Simulation summary

compound & space group & theory & remark & result \\
\hline
Y6ScGaN8 & P2/m & GGA-PBEsol & - & theoretical band gap 0.23 eV \\
TiPdHg2 & P4/mmm & TPSS & not the ground state; doubtful & mean Fermi velocity 3.332 10⁵ m/s \\